HSE06 run on rhombohedral NaRhS2 (space group No. 166) finished: mass density = 3.762 g/cm³, average nearest-neighbor distance = 2.431 angstrom, a-axis length = 3.591 angstrom, unit cell dimension c = 22.54 angstrom, mean distance between the sodium site and the 2 closest atoms = 2.591 angstrom